compound	symmetry	method	remark	E_mix (ref. Ta4Pt5 and Nb4Pt5, both I4/mmm) [meV per atom]
Ta2Nb2Pt5	Immm	LDA	doubtful: it includes the strain energy of another functional's geometry	-1.134